Computed values

a Si dangling bond (backed by two C and one N) near the interface of nitrided SiO2 on 4H-SiC(11-20) (0.6 Å into the 4H-SiC from interface 2, total charge 0, reaction: Si• + H2O → Si-OH + H) was studied in HISS (remark: one path at one site in one model; the bonds that change differ from those named; an end point may not be fully relaxed; the path dips below its start; the reactants have a lower arrangement; not checked against measurements), where its forward barrier equals 1.01 eV and its reaction energy (final less initial state) equals 0.05 eV. a Si dangling bond (backed by three O) near the interface of SiO2 on Si(001) (model 2) (2.6 Å into the amorphous SiO2 from interface 1, total charge +1, reaction: Si-H + H on an anion → bare Si + H2) was studied in hybrid DFT (HSE06) (remark: one path at one site in one model; the reactants have a lower arrangement; this method missed its lab check), where its forward barrier equals 1.11 eV and its reaction energy (final less initial state) equals 0.80 eV.